Calculated properties

InGaZnO4 with an amorphous structure, O atom (bonded to 1 In and 3 Zn; 3.54 Å from the defect) at an O vacancy (charge +2; the missing O was bonded to 2 Ga and 1 Zn; nearest metals Zn at 1.8 Å, Ga at 2.2 Å, Ga at 2.3 Å, Zn at 2.9 Å and Zn at 3.4 Å) by HSE06 on r2SCAN geometries (remark: such values missed their lab check; a learned potential made the glass) -> oxygen-17 quadrupolar coupling C_Q 3.43 MHz